Simulation summary

## Sr₂ScMoO₆ (P2₁/c, no. 14)
r2SCAN+U results
Mo rms displacement from equilibrium along a, ⟨u_a²⟩^(1/2), at 298 K: 0.054 angstrom
rms displacement of Mo along the b axis at 298 K: 0.055 angstrom
square root of the c-axis mean-square displacement (MSD) of Mo at 298 K: 0.054 angstrom
O rms displacement from equilibrium along a, ⟨u_a²⟩^(1/2), at 298 K: 0.087 angstrom
rms displacement of O along the b axis at 298 K: 0.092 angstrom
square root of the c-axis mean-square displacement (MSD) of O at 298 K: 0.089 angstrom

## Ba₄Co₆F₁₉ (C2, no. 5)
r2SCAN+U results
cv at 298 K: 0.509 J/(g K)

## SrYAgTe2S (Cmcm)
HSE06+SOC results
σ/τ at zero doping and T = 900 K: 0.00090 ×10¹⁸ per Ω m s

## NiHf2S4 (Cm)
r2SCAN meta-GGA results
mean force-constant self-term for Ni: 113 N/m
mean force-constant self-term for Hf: 177 N/m
mean force-constant self-term for S: 161 N/m

## CuCd₂InS₄ (I4̄2m, no. 121)
r2SCAN meta-GGA results
remark: without LO-TO splitting
highest-frequency Γ mode without LO–TO splitting: 306 cm-1

## WOF₄ (tungsten oxytetrafluoride) (I4, no. 79)
r2SCAN+rVV10 results
max. phonon frequency: 1071 cm-1
ωLO,max at Γ: 1031 cm-1
first moment of the normalized phonon density of states: 350 cm-1
TD derived from the average phonon frequency: 672 K
largest gap in the vibrational density of states (VDOS): 278 cm-1
E_ZPE: 65.1 meV atom⁻¹

## Rb3Sc3HfSe8 (R-3m), at 600 K
r2SCAN+rVV10 results
median mean free path (MFP) of heat-conducting phonons: 11 nm
v_median of heat-carrying phonons: 2.1 km/s
median lifetime of heat-carrying phonons: 4.8 ps

## Ba₂GaTe₄ (P2₁/m, no. 11)
r2SCAN+rVV10 results
remark: has imaginary modes
maximum imaginary frequency in the phonon spectrum (given as negative): -111 cm-1
max. phonon frequency: 230 cm-1

## PtTiO4 (I41md), at 600 K
r2SCAN meta-GGA results
phonon frequency below which 50% of the heat is carried: 77 cm-1
phonon frequency below which 90% of the heat is carried: 185 cm-1

## GdCuO₃ (Pnma, no. 62)
r2SCAN meta-GGA results
√⟨u²⟩ per Cartesian component for Gd at 0 K: 0.031 angstrom
√⟨u²⟩ per Cartesian component for Cu at 0 K: 0.037 angstrom
√⟨u²⟩ per Cartesian component for O at 0 K: 0.055 angstrom

## Sr2InHfO6 (P21/c)
r2SCAN meta-GGA results
vibrational contribution to the free energy at 50 K: 49 meV atom⁻¹
vibrational contribution to the free energy at 100 K: 46 meV atom⁻¹
vibrational contribution to the free energy at 200 K: 33 meV atom⁻¹
vibrational contribution to the free energy at 298 K: 10 meV atom⁻¹
vibrational contribution to the free energy at 600 K: -100 meV atom⁻¹
vibrational contribution to the free energy at 1000 K: -302 meV atom⁻¹

## AlSb (F-43m), electrons
HSE06+SOC results
S at carrier concentration 1e+18 cm⁻³ and T = 600 K: -617 uV/K
S at carrier concentration 1e+19 cm⁻³ and T = 600 K: -420 uV/K
S at carrier concentration 1e+20 cm⁻³ and T = 600 K: -231 uV/K
S at carrier concentration 1e+21 cm⁻³ and T = 600 K: -103 uV/K